Relaxed structures from a DFT study of interstitial H near the interface of SiO2 on relaxed Si0.25Ge0.75(001)

They can include metastable forms and reference structures, such as a clean host or a free molecule. Learned potentials proposed many of the starting structures, and made any amorphous part.

A periodic cell (Ge70H5O72Si66, net moment 1 μB), relaxed in r2SCAN:
213
Lattice="11.2212 0 0 0 11.2212 0 0.0683 0.5976 30.4881" pbc="T T T"
O 10.559 5.579 0.11
O 11.127 0.324 0.348
O 3.569 11.127 0.435
Ge 6.672 1.178 0.508
Ge 1.668 7.427 0.488
O 5.365 9.3 0.47
Si 4.79 4.824 0.706
Si 6.676 6.382 0.72
Si 0.965 1.491 0.803
Si 10.08 10.376 0.832
Si 9.629 4.497 0.891
Si 5.879 8.368 1.721
Si 2.753 0.38 1.812
Ge 5.659 2.94 1.926
Ge 2.901 5.815 1.869
Ge 8.337 0.188 2.034
Ge 0.094 8.647 1.963
Ge 11.046 3.039 2.102
Ge 8.299 5.748 2.322
Ge 4.16 1.606 3.323
Ge 1.447 4.409 3.328
Ge 4.291 7.263 3.284
Ge 7.038 9.821 3.323
Ge 1.575 10.031 3.313
Ge 9.85 7.272 3.417
Ge 9.703 1.6 3.515
Ge 6.998 4.194 3.589
Ge 0.025 0.137 4.744
Si 2.904 8.623 4.741
Ge 5.571 11.307 4.682
Si 2.814 3.006 4.751
Ge 5.554 5.746 4.791
Ge 0.016 5.784 4.772
Si 8.465 8.611 4.822
Si 8.424 2.94 4.986
Ge 1.421 1.597 6.131
Ge 1.458 7.223 6.116
Ge 7.047 7.169 6.142
Ge 6.977 1.487 6.182
Si 4.157 4.363 6.168
Si 9.845 4.382 6.199
Si 4.216 9.974 6.153
Si 9.841 9.98 6.167
Ge 2.828 0.156 7.541
Ge 5.569 2.961 7.545
Ge 5.616 8.593 7.537
Ge 11.231 2.983 7.567
Ge 2.8 5.771 7.556
Ge 8.441 5.763 7.575
Ge 11.232 8.592 7.554
Ge 8.44 11.341 7.57
Ge 4.183 1.583 9.002
Ge 9.81 1.574 8.981
Ge 7.027 4.333 8.98
Ge 1.417 4.362 9.002
Ge 4.201 7.194 8.967
Ge 9.812 7.195 9.001
Ge 1.431 9.972 8.992
Ge 7.035 9.95 8.998
Si 2.818 2.992 10.394
Si 8.442 2.966 10.378
Ge 11.188 5.737 10.402
Ge 5.585 5.752 10.37
Si 2.836 8.584 10.381
Si 8.413 8.58 10.393
Ge 5.617 11.384 10.392
Ge 11.21 11.37 10.395
Ge 1.424 7.158 11.748
Si 4.212 9.971 11.734
Si 9.782 9.958 11.739
Ge 1.421 1.601 11.774
Ge 7.057 1.599 11.792
Si 9.786 4.327 11.775
Si 4.19 4.364 11.76
Ge 7.008 7.172 11.768
Ge 11.159 8.545 13.086
Ge 2.87 11.389 13.121
Ge 11.202 2.989 13.2
Ge 5.622 3.051 13.164
Ge 2.801 5.714 13.188
Ge 8.385 5.704 13.158
Ge 5.577 8.602 13.161
Ge 8.459 11.362 13.186
Ge 1.369 9.964 14.412
Ge 9.802 7.089 14.542
Ge 4.304 1.594 14.567
Ge 9.807 1.596 14.646
Ge 4.114 7.227 14.576
Ge 7.054 9.934 14.597
Ge 1.41 4.332 14.696
Ge 6.962 4.429 14.715
Si 8.5 8.535 15.938
Si 2.648 8.596 15.9
Si 2.83 2.849 16.025
Si 8.377 2.972 16.04
Ge 0.052 11.333 15.962
Ge 5.733 11.398 16.025
Ge 11.209 5.799 16.102
Ge 5.54 5.992 16.089
Ge 3.748 10.363 17.035
Si 2.005 0.848 17.139
Si 10.341 9.459 17.119
Si 4.043 4.498 17.239
Si 0.841 7.778 17.234
Si 7.365 1.353 17.408
Si 7.053 7.398 17.431
Ge 9.895 4.188 17.465
H 5.22 3.657 17.928
H 10.924 3.164 17.966
O 8.734 0.824 18.215
O 3.144 5.203 18.43
O 7.697 6.24 18.37
O 6.527 8.559 18.482
H 3.939 9.992 18.506
Si 5.788 2.291 18.717
O 10.023 9.809 18.709
O 1.84 0.848 18.805
O 4.36 1.56 18.926
O 1.019 7.633 18.886
Si 8.863 5.478 19.19
Si 9.179 11.015 19.383
Si 2.941 1.607 19.715
O 0.816 5.182 19.734
O 2.383 3.098 19.828
Si 2.343 4.681 19.752
O 9.895 6.606 19.765
Si 0.275 6.696 19.979
Si 6.737 9.188 19.962
O 7.815 10.39 20.016
O 6.198 3.001 20.096
O 10.106 0.573 20.478
O 8.144 4.747 20.457
O 5.31 9.755 20.518
Si 6.731 4.207 21.025
O 5.597 5.359 21.008
O 7.211 8.028 21.014
O 2.985 5.23 21.111
O 3.203 1.03 21.185
O 4.103 7.538 21.26
O 0.619 7.202 21.472
Si 4.274 5.989 21.68
Si 4.513 9.027 21.739
Si 10.626 11.45 21.979
O 3.203 9.844 22.183
O 10.095 9.943 22.196
O 1.008 11.434 22.249
Si 2.619 11.35 22.385
O 6.934 3.548 22.468
Si 6.989 7.99 22.622
O 5.614 8.82 22.938
O 9.943 1.244 23.031
Si 0.541 6.931 23.061
O 6.899 6.47 23.157
O 4.26 5.798 23.287
O 11.063 5.511 23.378
O 8.217 8.621 23.41
Si 9.717 9.142 23.534
O 1.996 7.003 23.739
O 3.176 0.645 23.811
O 10.835 8.027 23.784
Si 6.624 3.073 23.974
O 5.239 2.263 24.097
O 9.889 3.48 24.336
O 7.766 2.014 24.399
Si 9.379 1.97 24.36
Si 3.252 6.298 24.457
Si 10.173 5.018 24.635
Si 7.21 5.944 24.669
O 8.814 5.874 24.815
O 9.677 10.106 24.792
Si 4.125 1.399 24.887
O 6.616 4.442 24.861
O 2.813 5.02 25.327
O 3.981 7.385 25.401
O 9.886 1.252 25.72
O 3.192 2.442 25.684
O 6.572 7.022 25.71
O 11 5.16 26.008
Si 10.26 10.93 26.012
O 4.796 11.604 25.97
O 0.65 10.764 26.121
Si 3.22 3.884 26.393
Si 5.217 7.603 26.425
O 5.237 9.167 26.861
O 4.658 4.189 27.058
Si 4.536 10.593 27.225
O 9.603 10.328 27.363
O 2.929 10.442 27.384
Si 1.446 11.03 27.513
O 2.181 3.858 27.605
Si 10.738 5.087 27.594
O 1.338 1.386 27.806
O 5.014 6.713 27.763
O 9.232 5.593 27.934
O 10.941 3.561 28.146
Si 5.242 5.165 28.201
O 6.804 4.763 28.322
O 0.587 6.095 28.288
Si 1.18 2.876 28.383
Si 10.313 9.764 28.703
O 0.654 10.238 28.686
O 5.065 11.168 28.662
O 10.349 8.164 28.858
Si 8.073 5.439 29.051
Si 0.178 7.089 29.507
O 4.517 4.974 29.634
H 7.425 2.322 29.749
O 7.532 6.837 29.723
O 1.564 2.85 29.945
O 9.493 10.388 29.94
O 8.67 4.482 30.236
Si 5.102 11.344 30.298
H 2.742 9.045 30.447

A periodic cell (Ge70H5O72Si66, charge +1), relaxed in r2SCAN:
213
Lattice="11.2212 0 0 0 11.2212 0 0.0683 0.5976 30.4881" pbc="T T T"
O 10.563 5.577 0.117
O 11.135 0.318 0.36
Ge 6.676 1.179 0.51
Ge 1.669 7.425 0.485
O 5.376 9.3 0.469
O 3.576 11.123 0.451
Si 4.793 4.821 0.714
Si 6.682 6.379 0.724
Si 0.971 1.484 0.815
Si 10.081 10.372 0.828
Si 9.634 4.495 0.897
Si 5.885 8.368 1.72
Si 2.76 0.376 1.825
Ge 5.666 2.938 1.931
Ge 2.904 5.816 1.87
Ge 8.342 0.188 2.034
Ge 0.097 8.644 1.962
Ge 11.053 3.037 2.108
Ge 8.305 5.747 2.328
Ge 4.17 1.606 3.332
Ge 1.455 4.408 3.331
Ge 4.295 7.264 3.284
Ge 7.046 9.821 3.325
Ge 1.577 10.025 3.317
Ge 9.857 7.272 3.419
Ge 9.708 1.598 3.516
Ge 7.005 4.193 3.593
Ge 0.031 0.136 4.745
Si 2.911 8.622 4.744
Ge 5.582 11.305 4.688
Si 2.823 3.008 4.756
Ge 5.56 5.747 4.791
Ge 0.025 5.784 4.774
Si 8.474 8.612 4.824
Si 8.432 2.94 4.989
Ge 1.429 1.596 6.13
Ge 1.467 7.222 6.12
Ge 7.055 7.169 6.14
Ge 6.99 1.486 6.188
Si 4.168 4.365 6.173
Si 9.854 4.382 6.201
Si 4.224 9.973 6.156
Si 9.85 9.981 6.17
Ge 2.837 0.158 7.541
Ge 5.581 2.961 7.547
Ge 5.626 8.593 7.537
Ge 0.021 2.982 7.567
Ge 2.81 5.772 7.562
Ge 8.45 5.765 7.574
Ge 0.022 8.594 7.555
Ge 8.454 11.343 7.58
Ge 4.192 1.584 9.004
Ge 9.832 1.575 8.991
Ge 7.042 4.332 8.978
Ge 1.425 4.361 9.004
Ge 4.214 7.197 8.971
Ge 9.821 7.198 8.998
Ge 1.444 9.973 8.993
Ge 7.043 9.951 8.998
Si 2.829 2.995 10.396
Si 8.458 2.968 10.379
Ge 11.196 5.738 10.399
Ge 5.6 5.75 10.367
Si 2.846 8.586 10.384
Si 8.426 8.587 10.391
Ge 5.625 11.383 10.392
Ge 11.233 11.37 10.41
Ge 1.433 7.159 11.744
Si 4.224 9.973 11.742
Si 9.796 9.96 11.741
Ge 1.448 1.607 11.794
Ge 7.072 1.597 11.784
Si 9.801 4.328 11.779
Si 4.201 4.368 11.758
Ge 7.021 7.175 11.76
Ge 11.169 8.541 13.086
Ge 2.887 11.38 13.149
Ge 11.216 2.996 13.213
Ge 5.642 3.054 13.152
Ge 2.811 5.718 13.184
Ge 8.405 5.72 13.151
Ge 5.586 8.589 13.157
Ge 8.47 11.366 13.182
Ge 1.369 9.96 14.421
Ge 4.335 1.602 14.57
Ge 9.815 1.598 14.648
Ge 9.824 7.084 14.551
Ge 4.113 7.228 14.581
Ge 7.08 9.911 14.575
Ge 1.423 4.348 14.703
Ge 6.968 4.454 14.69
Si 8.505 8.521 15.936
Si 2.648 8.596 15.911
Si 2.822 2.823 16.018
Si 8.409 3.03 16.017
Ge 0.051 11.331 15.965
Ge 5.736 11.344 15.999
Ge 11.229 5.808 16.131
Ge 5.559 6.008 16.095
Ge 3.755 10.354 17.048
Si 2.007 0.826 17.141
Si 10.317 9.474 17.127
Si 4.06 4.471 17.195
Si 7.305 1.43 17.329
Si 0.838 7.812 17.255
Si 7.065 7.404 17.45
Ge 9.905 4.207 17.501
H 5.343 3.652 17.817
H 10.916 3.156 17.983
O 8.542 0.797 18.222
O 7.72 6.259 18.395
O 3.3 5.03 18.529
O 6.509 8.561 18.483
H 3.964 10.013 18.521
Si 5.738 2.391 18.74
O 9.938 9.844 18.696
O 1.842 0.807 18.802
O 4.309 1.687 18.939
O 1.034 7.698 18.905
Si 8.882 5.506 19.23
Si 9.079 11.023 19.392
Si 2.89 1.595 19.745
O 0.885 5.231 19.671
Si 2.36 4.619 19.805
O 9.938 6.62 19.776
O 2.23 3.04 19.908
Si 0.32 6.723 19.986
Si 6.682 9.164 19.983
O 7.734 10.391 20.048
O 6.248 3.059 20.084
O 10.022 0.597 20.458
O 8.161 4.799 20.508
O 5.242 9.707 20.521
O 5.593 5.373 21.043
O 7.175 8.004 21.018
Si 6.75 4.249 21.07
O 3.229 0.974 21.174
O 2.998 5.139 21.172
O 4.029 7.503 21.279
O 0.668 7.182 21.485
Si 4.255 5.967 21.726
Si 4.455 8.989 21.76
Si 10.592 11.467 21.952
O 3.154 9.82 22.212
O 10.08 9.954 22.169
O 0.985 11.463 22.189
Si 2.592 11.338 22.389
O 6.93 3.535 22.482
Si 6.968 7.981 22.635
O 5.574 8.785 22.941
O 9.922 1.252 23.016
Si 0.543 6.929 23.078
O 6.911 6.462 23.173
O 4.256 5.805 23.33
O 11.063 5.51 23.392
O 8.191 8.655 23.391
Si 9.701 9.155 23.513
O 3.144 0.657 23.805
O 1.988 7.015 23.775
O 10.81 8.031 23.751
Si 6.616 3.062 23.995
O 5.225 2.26 24.098
O 9.863 3.482 24.321
O 7.754 1.998 24.41
Si 9.369 1.968 24.359
Si 3.241 6.307 24.498
Si 10.169 5.011 24.647
Si 7.213 5.94 24.691
O 8.817 5.878 24.834
O 9.687 10.117 24.772
Si 4.105 1.398 24.889
O 6.619 4.435 24.873
O 2.796 5.025 25.355
O 3.973 7.392 25.436
O 9.894 1.252 25.711
O 3.183 2.447 25.688
O 6.567 7.021 25.721
O 10.999 5.13 26.018
Si 10.265 10.927 26.006
O 4.776 11.596 25.963
O 0.654 10.763 26.12
Si 3.215 3.883 26.411
Si 5.22 7.606 26.45
O 5.246 9.171 26.877
O 4.658 4.192 27.064
Si 4.532 10.593 27.231
O 9.603 10.318 27.352
O 2.928 10.431 27.394
Si 1.445 11.023 27.517
O 2.185 3.851 27.628
Si 10.739 5.072 27.606
O 1.34 1.378 27.816
O 5.024 6.713 27.786
O 9.232 5.581 27.941
O 10.944 3.552 28.169
Si 5.244 5.161 28.212
O 6.805 4.753 28.333
O 0.585 6.091 28.29
Si 1.184 2.866 28.4
Si 10.307 9.759 28.697
O 0.649 10.229 28.685
O 5.06 11.18 28.664
O 10.342 8.159 28.862
Si 8.075 5.43 29.059
Si 0.175 7.086 29.507
O 4.519 4.966 29.646
O 7.536 6.83 29.73
H 7.431 2.326 29.755
O 9.493 10.391 29.936
O 1.576 2.839 29.96
O 8.673 4.477 30.247
Si 5.105 11.346 30.3
H 2.745 9.046 30.452

A periodic cell (Ge70H5O72Si66, charge -1), relaxed in r2SCAN:
213
Lattice="11.2212 0 0 0 11.2212 0 0.0683 0.5976 30.4881" pbc="T T T"
O 10.582 5.553 0.081
O 11.137 0.323 0.346
O 3.574 11.134 0.435
Ge 6.676 1.182 0.499
Ge 1.671 7.426 0.469
O 5.373 9.307 0.456
Si 4.8 4.824 0.716
Si 6.684 6.39 0.719
Si 0.97 1.491 0.813
Si 10.082 10.38 0.823
Si 9.639 4.498 0.883
Si 5.888 8.38 1.715
Si 2.766 0.386 1.818
Ge 5.678 2.946 1.933
Ge 2.912 5.826 1.867
Ge 8.348 0.198 2.032
Ge 0.106 8.654 1.952
Ge 11.055 3.046 2.107
Ge 8.32 5.762 2.313
Ge 4.179 1.613 3.328
Ge 1.464 4.419 3.33
Ge 4.306 7.275 3.284
Ge 7.051 9.83 3.322
Ge 1.588 10.035 3.312
Ge 9.87 7.284 3.416
Ge 9.717 1.607 3.521
Ge 7.026 4.206 3.59
Ge 5.596 0.1 4.691
Si 2.924 8.636 4.746
Ge 0.048 0.149 4.751
Si 2.838 3.02 4.756
Ge 0.041 5.802 4.775
Ge 5.581 5.76 4.794
Si 8.488 8.626 4.823
Si 8.45 2.956 4.995
Ge 1.449 1.613 6.138
Ge 1.484 7.238 6.128
Ge 7.076 7.185 6.148
Ge 7.005 1.502 6.194
Si 4.186 4.377 6.177
Si 9.877 4.403 6.205
Si 4.24 9.989 6.159
Si 9.865 9.993 6.175
Ge 5.647 8.613 7.544
Ge 2.861 0.175 7.553
Ge 0.048 3.011 7.575
Ge 5.602 2.977 7.561
Ge 2.834 5.789 7.57
Ge 8.476 5.785 7.586
Ge 0.04 8.612 7.567
Ge 8.475 11.363 7.587
Ge 4.219 1.597 9.026
Ge 9.852 1.608 8.988
Ge 1.459 4.381 9.025
Ge 7.068 4.35 8.99
Ge 4.241 7.213 8.98
Ge 9.848 7.215 9.021
Ge 1.464 9.994 9.006
Ge 7.065 9.969 9.01
Si 2.87 3.017 10.425
Si 8.489 2.995 10.393
Ge 5.628 5.769 10.381
Ge 11.231 5.758 10.426
Si 2.87 8.601 10.391
Si 8.448 8.61 10.409
Ge 0.037 11.416 10.405
Ge 5.656 11.398 10.421
Si 9.822 10.012 11.73
Ge 1.462 1.642 11.811
Ge 7.107 1.625 11.807
Si 9.833 4.346 11.807
Si 4.248 4.394 11.795
Ge 1.475 7.178 11.772
Ge 7.051 7.184 11.781
Si 4.247 9.977 11.761
Ge 11.189 8.59 13.059
Ge 2.906 11.408 13.147
Ge 5.708 3.09 13.198
Ge 2.828 5.714 13.227
Ge 8.463 5.762 13.183
Ge 5.6 8.577 13.184
Ge 8.513 11.403 13.206
Ge 0.048 3.048 13.258
Ge 1.402 9.973 14.418
Ge 4.335 1.638 14.561
Ge 9.912 7.134 14.555
Ge 4.153 7.197 14.637
Ge 7.099 9.93 14.561
Ge 9.872 1.632 14.686
Ge 1.406 4.429 14.801
Ge 7.076 4.474 14.758
Si 8.526 8.542 15.907
Si 2.658 8.594 15.914
Ge 5.714 11.352 15.938
Si 2.874 2.895 16.036
Ge 0.096 11.342 15.978
Si 8.464 2.991 16.11
Ge 11.064 5.771 16.235
Ge 5.575 5.923 16.152
Ge 3.772 10.362 17
Si 2.066 0.865 17.125
Si 10.34 9.474 17.104
Si 0.835 7.788 17.189
Si 7.171 1.444 17.289
Si 4.285 4.28 17.387
Si 7.098 7.372 17.408
H 11.153 3.328 17.978
Ge 9.668 3.634 18.132
O 8.317 0.606 18.159
O 7.808 6.259 18.351
Si 5.606 2.667 18.533
O 6.5 8.511 18.459
H 4.014 10.034 18.471
O 3.34 5.028 18.555
O 9.92 9.826 18.671
O 1.919 0.796 18.792
O 1.063 7.712 18.862
O 4.41 1.682 19.092
H 9.194 2.58 19.15
Si 8.895 5.537 19.303
Si 8.988 10.96 19.346
O 0.896 5.238 19.653
Si 2.941 1.604 19.75
O 6.387 3.267 19.829
Si 2.366 4.609 19.781
O 9.97 6.669 19.765
O 2.223 3.029 19.893
Si 0.353 6.739 19.935
Si 6.637 9.102 19.957
O 7.723 10.284 20.108
O 9.941 0.547 20.415
O 5.194 9.654 20.493
O 8.123 5.035 20.663
Si 6.713 4.322 20.991
O 5.512 5.402 21.037
O 7.093 7.933 21.005
O 3.175 0.999 21.218
O 2.929 5.1 21.209
O 3.916 7.495 21.286
O 0.686 7.176 21.463
Si 4.173 5.961 21.719
Si 4.394 8.971 21.735
Si 10.529 11.432 21.896
O 3.111 9.82 22.21
O 10.023 9.924 22.155
O 0.918 11.423 22.166
O 6.791 3.492 22.369
Si 2.526 11.329 22.38
Si 6.901 7.95 22.611
O 5.509 8.755 22.924
O 9.877 1.224 22.974
Si 0.496 6.899 23.036
O 6.853 6.44 23.172
O 4.204 5.821 23.333
O 11.008 5.478 23.352
O 8.12 8.638 23.373
Si 9.638 9.117 23.483
O 10.733 7.977 23.709
O 3.045 0.628 23.83
O 1.908 6.99 23.809
Si 6.539 3.034 23.887
O 5.159 2.215 24.047
Si 9.306 1.941 24.3
O 7.693 1.985 24.309
O 9.829 3.446 24.315
Si 3.185 6.299 24.496
Si 10.121 4.984 24.611
Si 7.152 5.894 24.667
O 6.556 4.387 24.805
O 8.757 5.827 24.828
O 9.649 10.047 24.772
Si 4.053 1.368 24.864
O 2.774 5.004 25.355
O 3.906 7.381 25.455
O 9.793 1.211 25.666
O 3.174 2.428 25.704
O 6.504 6.96 25.721
O 4.75 11.572 25.935
O 10.961 5.123 25.982
Si 10.209 10.904 25.978
O 0.604 10.782 26.101
Si 3.209 3.87 26.407
Si 5.171 7.582 26.444
O 5.208 9.151 26.868
O 4.65 4.187 27.063
Si 4.5 10.582 27.209
O 9.57 10.308 27.344
O 2.891 10.441 27.366
Si 1.408 11.035 27.49
O 2.184 3.849 27.631
Si 10.723 5.087 27.572
O 1.304 1.387 27.803
O 4.984 6.709 27.797
O 9.219 5.594 27.926
O 10.934 3.573 28.155
Si 5.229 5.158 28.214
O 0.57 6.117 28.238
O 6.796 4.766 28.324
Si 1.167 2.875 28.393
O 5.033 11.168 28.644
Si 10.285 9.762 28.689
O 0.625 10.233 28.661
O 10.326 8.164 28.868
Si 8.067 5.442 29.05
Si 0.177 7.089 29.483
H 7.43 2.325 29.739
O 4.518 4.951 29.651
O 7.533 6.843 29.718
O 9.483 10.405 29.929
O 1.562 2.845 29.95
O 8.667 4.487 30.235
Si 5.099 11.348 30.283
H 2.742 9.044 30.418

A periodic cell (Ge70H5O72Si66, charge -1), relaxed in r2SCAN:
213
Lattice="11.2212 0 0 0 11.2212 0 0.0683 0.5976 30.4881" pbc="T T T"
O 10.543 5.591 0.113
O 11.123 0.305 0.339
O 5.384 9.296 0.429
O 3.576 11.114 0.432
Ge 6.671 1.181 0.499
Ge 1.666 7.422 0.484
Si 4.794 4.821 0.699
Si 6.684 6.376 0.71
Si 0.967 1.468 0.789
Si 10.076 10.357 0.821
Si 9.632 4.493 0.897
Si 5.882 8.371 1.696
Si 2.756 0.369 1.808
Ge 5.658 2.94 1.924
Ge 2.905 5.813 1.862
Ge 8.338 0.184 2.02
Ge 0.092 8.64 1.963
Ge 11.059 3.032 2.086
Ge 8.297 5.743 2.322
Ge 4.157 1.605 3.318
Ge 1.448 4.408 3.321
Ge 4.294 7.271 3.269
Ge 7.032 9.823 3.31
Ge 1.572 10.029 3.311
Ge 9.845 7.27 3.417
Ge 9.706 1.599 3.5
Ge 6.993 4.194 3.59
Ge 0.024 0.141 4.74
Si 2.812 3.009 4.747
Si 2.905 8.624 4.736
Ge 5.572 11.309 4.68
Ge 0.016 5.783 4.768
Ge 5.552 5.754 4.787
Si 8.46 8.616 4.815
Si 8.427 2.939 4.977
Ge 1.418 1.604 6.128
Ge 1.456 7.226 6.111
Ge 7.043 7.178 6.14
Ge 6.98 1.491 6.181
Si 4.152 4.372 6.162
Si 9.842 4.383 6.196
Si 4.213 9.979 6.15
Si 9.836 9.985 6.16
Ge 2.826 0.166 7.539
Ge 5.564 2.969 7.537
Ge 5.612 8.602 7.54
Ge 11.229 8.598 7.546
Ge 11.229 2.99 7.57
Ge 2.796 5.778 7.554
Ge 8.438 5.77 7.571
Ge 8.442 11.347 7.575
Ge 4.179 1.596 9.004
Ge 9.813 1.582 8.99
Ge 7.015 4.344 8.971
Ge 1.413 4.373 9.005
Ge 4.193 7.205 8.969
Ge 9.81 7.204 8.996
Ge 1.426 9.98 8.985
Ge 7.027 9.963 9.002
Si 2.817 3.008 10.4
Si 8.426 2.979 10.366
Ge 11.184 5.75 10.404
Ge 5.575 5.76 10.37
Si 2.827 8.602 10.382
Si 8.411 8.59 10.389
Ge 5.61 11.399 10.399
Ge 11.217 11.375 10.404
Si 4.202 9.99 11.745
Si 9.776 9.969 11.739
Ge 1.429 1.611 11.784
Ge 7.045 1.625 11.793
Si 9.762 4.339 11.76
Si 4.182 4.384 11.777
Ge 1.418 7.179 11.752
Ge 7 7.185 11.759
Ge 8.358 5.71 13.15
Ge 11.146 8.558 13.096
Ge 11.178 3.002 13.171
Ge 5.629 3.079 13.183
Ge 2.795 5.751 13.202
Ge 5.561 8.598 13.156
Ge 2.886 11.418 13.164
Ge 8.446 11.38 13.176
Ge 1.365 9.978 14.422
Ge 9.775 7.091 14.534
Ge 9.804 1.598 14.636
Ge 4.299 1.663 14.621
Ge 4.147 7.224 14.617
Ge 7.046 9.941 14.573
Ge 1.394 4.318 14.654
Ge 6.937 4.484 14.749
Si 8.475 8.54 15.919
Si 2.642 8.597 15.904
Si 8.385 3.003 15.999
Ge 0.048 11.343 15.964
Ge 5.714 11.382 16.001
Si 2.863 2.992 16.074
Ge 11.226 5.801 16.066
Ge 5.412 5.899 16.221
Ge 3.701 10.415 17.022
Si 2.005 0.958 17.079
Si 10.32 9.462 17.11
Si 3.27 5.122 17.204
Si 0.846 7.758 17.219
Si 7.231 1.481 17.376
Ge 9.895 4.209 17.448
Si 7.004 7.386 17.39
H 10.918 3.179 17.956
H 5.57 3.972 18.118
O 8.473 0.795 18.247
O 7.75 6.306 18.351
O 6.488 8.557 18.452
H 3.909 10.102 18.507
O 1.835 0.953 18.743
Si 5.726 2.636 18.728
O 9.932 9.857 18.677
O 4.266 1.92 18.882
O 3.375 4.869 18.867
O 1.019 7.598 18.875
Si 8.864 5.494 19.183
Si 9.053 11.017 19.378
Si 2.917 1.636 19.73
O 0.873 5.16 19.835
O 9.929 6.567 19.803
Si 0.311 6.67 19.996
Si 6.682 9.124 19.951
Si 2.341 4.534 20.054
O 7.75 10.333 20.073
O 6.327 2.835 20.229
O 2.183 2.959 20.27
O 8.107 4.777 20.437
O 10.014 0.585 20.451
O 5.244 9.649 20.52
O 3.329 0.785 21.034
O 7.169 7.944 20.981
Si 6.773 4.131 21.078
O 5.548 5.192 21.13
O 4.09 7.422 21.308
O 2.919 5.116 21.442
O 0.651 7.229 21.48
Si 4.27 5.893 21.813
Si 4.484 8.925 21.762
Si 10.644 11.472 21.916
O 1.044 11.463 22.128
O 10.148 9.96 22.18
O 3.18 9.743 22.251
Si 2.654 11.288 22.304
O 7.103 3.543 22.534
Si 7.001 7.942 22.594
O 5.619 8.749 22.94
O 10.001 1.255 23.011
Si 0.569 6.951 23.065
O 6.957 6.43 23.157
O 8.242 8.617 23.328
O 11.082 5.534 23.39
O 4.342 5.844 23.433
Si 9.732 9.151 23.499
O 3.206 0.676 23.71
O 2.017 7.026 23.766
O 10.854 8.048 23.785
Si 6.704 3.045 24.006
O 5.312 2.234 24.073
O 9.927 3.482 24.337
Si 9.446 1.963 24.354
O 7.832 1.98 24.462
Si 3.253 6.335 24.526
Si 10.197 5.024 24.64
Si 7.229 5.92 24.678
Si 4.145 1.398 24.819
O 8.834 5.868 24.849
O 9.648 10.104 24.772
O 6.656 4.412 24.901
O 2.779 5.054 25.375
O 3.944 7.424 25.497
O 3.232 2.47 25.608
O 9.992 1.238 25.699
O 6.561 7.009 25.695
O 4.764 11.59 25.928
O 11.025 5.157 26.015
Si 10.288 10.899 25.984
O 0.672 10.676 26.099
Si 3.234 3.881 26.377
Si 5.239 7.613 26.449
O 5.292 9.182 26.874
O 4.668 4.209 27.044
Si 4.548 10.595 27.204
O 9.622 10.322 27.345
O 2.948 10.397 27.38
Si 1.461 10.98 27.488
O 2.211 3.798 27.597
Si 10.756 5.057 27.596
O 1.345 1.341 27.752
O 5.067 6.724 27.794
O 9.249 5.56 27.938
O 10.958 3.522 28.125
Si 5.259 5.163 28.201
O 6.816 4.739 28.328
O 0.603 6.053 28.311
Si 1.192 2.824 28.355
O 5.062 11.201 28.637
Si 10.324 9.745 28.684
O 0.667 10.216 28.678
O 10.364 8.142 28.821
Si 8.086 5.418 29.053
Si 0.182 7.075 29.503
O 4.522 4.963 29.627
H 7.419 2.324 29.737
O 7.549 6.82 29.718
O 1.574 2.79 29.916
O 9.502 10.359 29.925
O 8.68 4.464 30.242
Si 5.107 11.348 30.279
H 2.737 9.04 30.437
